Relaxed structures from a DFT study of a Ga dangling bond (backed by three As) near the interface of Al2O3 on In0.5Ga0.5As(110)

They can include metastable forms and reference structures, such as a clean host or a free molecule. Learned potentials proposed many of the starting structures, and made any amorphous part.

A reaction's end (Al60As54Ga30H4In24O90, charge +1, net moment 1 μB), relaxed in HSE06:
262
Lattice="11.849 0 0 0 12.4576 0 0.4713 -0.3127 30.4117" pbc="T T T"
As 1.599 4.033 0.198
As 7.365 8.249 0.165
As 1.546 0.095 0.286
As 7.834 4.117 0.435
Ga 3.203 10.663 0.38
As 1.834 8.154 0.452
Ga 9.097 1.882 0.625
Ga 8.893 6.439 0.656
Ga 8.946 10.03 0.694
As 7.75 12.268 0.83
Ga 2.769 2.059 0.958
Ga 2.766 5.96 1.011
H 2.812 8.604 1.541
H 8.578 12.275 2.103
In 0.162 4.056 2.46
In 6.175 4.072 2.518
In 6.078 8.279 2.459
In 0.21 12.31 2.521
As 10.473 1.95 2.647
As 4.545 6.121 2.645
As 10.389 6.13 2.581
In 0.184 8.149 2.568
As 10.446 10.22 2.625
As 4.392 10.276 2.613
As 4.486 2.066 2.668
In 5.895 12.35 2.764
As 1.692 4.07 4.616
As 7.615 8.194 4.597
Ga 3.068 2.003 4.733
Ga 9.015 1.971 4.692
As 7.656 4.043 4.662
Ga 3.121 6.105 4.714
Ga 9.004 6.132 4.67
As 1.752 8.177 4.656
Ga 3.093 10.275 4.726
Ga 9.002 10.256 4.672
As 1.732 12.351 4.652
As 7.629 12.354 4.719
In 11.951 4.042 6.715
As 10.362 6.117 6.732
In 0.114 8.184 6.711
In 6.051 8.19 6.718
As 10.373 10.264 6.719
In 0.12 12.341 6.725
As 4.438 1.964 6.784
As 10.375 1.954 6.753
In 6.051 4.025 6.75
As 4.467 6.104 6.76
As 4.457 10.262 6.778
In 6.039 12.346 6.812
Ga 9.008 1.949 8.844
Ga 3.038 1.958 8.847
As 1.673 4.03 8.807
As 7.64 4.019 8.824
Ga 3.049 6.102 8.799
Ga 9 6.103 8.82
As 1.691 8.181 8.786
As 7.641 8.18 8.793
Ga 3.063 10.255 8.833
Ga 8.999 10.263 8.793
As 1.69 12.328 8.814
As 7.634 12.339 8.868
As 4.452 6.085 10.818
In 6.007 -0.113 10.935
As 4.406 1.942 10.909
As 10.346 1.936 10.93
In 6.019 3.995 10.892
In 11.946 4.006 10.917
As 10.356 6.088 10.894
In 6.032 8.162 10.87
In 11.942 8.18 10.866
As 4.456 10.242 10.871
As 10.338 10.255 10.856
In 11.954 12.323 10.908
Ga 3.094 6.089 12.868
Ga 8.924 6.056 12.934
As 1.733 8.168 12.896
Ga 8.873 10.283 12.861
Ga 3.085 1.926 13.024
Ga 8.946 1.923 13.007
As 1.739 4.014 12.962
As 7.554 3.995 13.005
As 7.585 8.147 12.966
Ga 3.136 10.234 12.96
As 1.742 12.287 12.962
As 7.521 -0.11 13.052
In 11.807 8.166 14.812
As 10.256 10.225 14.842
In 11.869 12.254 14.925
As 10.459 1.949 14.986
In 12.012 4.021 15.044
As 10.335 6.03 14.951
As 4.355 6.087 14.976
As 4.501 10.252 15.047
As 4.438 1.924 15.148
In 5.976 4.016 15.13
In 6 8.122 15.072
In 6.172 -0.099 15.365
Ga 2.549 6.342 16.657
Ga 2.761 9.94 16.763
Ga 8.945 10.245 16.925
Ga 2.812 1.956 17.017
As 7.89 3.806 16.973
Ga 8.982 6.004 17.018
As 1.679 12.221 16.962
As 1.071 8.203 17.079
As 7.582 8.058 17.185
Ga 9.556 1.757 17.29
As 1.471 4.157 17.32
As 7.81 -0.057 17.44
O 3.55 6.678 18.246
H 3.488 9.507 18.216
H 7.124 3.885 18.277
O 10.363 10.006 18.289
O 10.739 2.821 18.445
O 9.949 5.554 18.831
O 3.406 1.484 18.899
O 10.489 0.491 19.013
O 4.977 4.131 19.106
Al 11.297 4.426 19.052
Al 11.019 11.361 19.198
Al 2.119 0.162 19.306
Al 3.818 5.391 19.386
Al 3.861 8.02 19.368
Al 7.065 8.501 19.625
O 5.261 9.119 19.592
Al 9.761 9.148 19.734
O 8.081 9.924 19.689
O 0.815 11.21 19.769
Al 11.162 1.837 19.938
O 8.787 7.708 19.86
Al 4.015 2.76 19.962
O 6.295 11.63 20.09
O 2.801 4.173 20.211
Al 9 6.073 20.233
O 3.248 11.296 20.215
O 1.109 1.397 20.254
O 2.294 8.402 20.304
O 5.932 2.368 20.42
Al 6.237 4.087 20.359
O 0.712 5.754 20.412
O 4.557 6.659 20.403
Al 4.908 10.659 20.389
O 7.349 5.443 20.504
Al 1.928 10.131 20.531
O 10.947 3.636 20.711
O 11.29 8.578 20.687
Al 6.328 0.745 20.763
O 10.097 10.787 20.764
Al 8.117 11.261 20.754
Al 0.809 7.442 20.872
O 8.059 0.594 21.105
O 6.745 8.004 21.401
Al 1.673 4.68 21.468
Al 5.908 6.416 21.54
O 3.548 2.198 21.643
O 10.675 1.238 21.671
Al 1.86 1.84 21.773
O 9.838 5.981 21.848
O 5.415 4.601 21.858
Al 11.209 9.996 21.969
O 5.249 0.466 22.078
O 1.22 10.004 22.15
O 5.003 10.241 22.15
Al 9.025 1.475 22.223
Al 10.234 4.255 22.209
O 7.775 10.549 22.395
O 1.155 3.259 22.496
O 8.763 3.208 22.605
Al 6.491 9.303 22.551
O 2.628 5.497 22.707
O 0.587 7.137 22.7
O 1.424 0.562 22.947
Al 11.478 0.471 23.038
Al 4.819 2.032 22.958
Al 10.647 7.208 22.969
O 5.18 6.668 23.12
O 10.447 8.934 23.189
Al 4.33 5.093 23.299
O 11.069 11.291 23.297
Al 4.779 11.673 23.262
O 8.958 0.5 23.701
O 11.153 4.438 23.688
Al 1.976 9.722 23.714
O 2.903 8.243 23.842
O 6.468 2.046 23.856
Al 1.972 6.683 23.888
Al 7.98 11.449 23.939
O 4.285 3.474 24.005
Al 7.615 3.378 24.1
O 3.193 10.982 24.132
O 4.097 0.813 24.151
O 6.169 8.772 24.178
O 6.284 11.772 24.203
O 11.193 1.619 24.34
Al 0.483 3.046 24.256
Al 4.544 7.701 24.374
Al 2.354 0.604 24.472
O 10.134 6.748 24.592
Al 10.742 10.091 24.595
O 6.891 4.787 24.689
O 2.067 2.285 24.949
O 3.631 6.076 24.895
O 0.718 9.736 24.921
O 8.896 10.353 24.953
Al 6.072 0.793 25.221
Al 9.533 1.353 25.203
Al 11.249 5.386 25.223
O 8.84 2.989 25.339
O 0.925 6.444 25.374
Al 3.713 2.821 25.528
O 12.098 3.89 25.817
O 7.751 0.557 25.942
Al 6.574 8.531 25.887
O 2.055 -0.137 26.042
Al 3.311 11.082 25.974
O 7.535 7.033 26.072
Al 9.284 7.054 26.122
O 4.843 8.196 26.101
O 5.04 1.848 26.315
Al 6.839 5.348 26.319
O 4.923 11.447 26.298
O 10.793 10.327 26.384
Al 3.807 5.658 26.617
O 3.024 4.028 26.701
O 10.231 5.692 26.737
O 2.533 9.75 26.83
Al 0.672 9.977 26.772
Al 9.001 10.13 26.765
O 10.116 1.473 26.854
O 7.163 9.841 26.904
Al 9 3.089 27.143
O 5.377 5.51 27.15
Al 1.203 6.843 27.113
Al 1.345 3.699 27.174
O 9.463 8.391 27.252
O 2.917 7.002 27.44
O 7.737 4.333 27.492
Al 3.765 8.602 27.465
O 12.193 8.298 27.622
Al 7.937 0.375 27.698
Al 5.78 10.757 27.652
Al 1.774 0.369 27.825
O 0.966 2.036 27.816
O 0.782 5.287 27.93
O 0.518 11.492 27.955
O 9.088 11.502 27.952
Al 4.978 1.235 28.052
O 3.419 0.562 28.237
Al 11.102 1.9 28.224
O 6.302 -0.098 28.262
O 8.075 2.013 28.266
O 10.416 3.549 28.306
Al 10.889 5.242 28.318
O 4.782 9.582 28.458
Al 10.658 8.272 28.586
Al 6.976 3.321 28.847
Al 10.733 11.506 28.751
O 5.448 2.591 29.003
O 10.547 6.628 29.338
O 10.7 0.74 29.474
O 10.588 9.831 29.462
